Computed values

Nb5C2N3 (No. 166), pressure: 8 GPa | PBEsol | volume: 10.5 A^3/atom
B3PAsSb (No. 8) | LDA | effective mass of electrons: 0.30 m₀
NbNBr (No. 65) | PBE | a-axis length: 6.738 Å | b-axis lattice constant: 9.755 Å | c lattice constant: 3.197 Å | D_calc: 5.905 g/cm^3 | nearest-neighbor distance averaged over all atoms: 2.244 Å
bismuth niobate (BiNbO4) (No. 65) | r2SCAN (remark: doubtful: it includes the strain energy of another functional's geometry) | enthalpy of formation: -2.09 eV per atom
Pb2SSe (No. 164) | SevenNet-l3i5 (machine-learned potential) (remark: without LO-TO splitting) | ω_max(Γ): 166 cm⁻¹
KCu2NbSe4 (Ama2), at 2 GPa | PBE (remark: doubtful) | effective mass of electrons: 1.36 m₀
K2CuAs (No. 63), (001) biaxial strain, ε = -2.25% | PBE | minimum optical phonon frequency ω_min at the Γ point (imaginary modes negative): 59.92 cm⁻¹
paraelectric lithium niobate, (0001) biaxial strain, ε = +1.5% | LDA | strain energy: 3.805 meV per atom | mean in-plane stress σ_∥ (positive = tensile): 4.225 GPa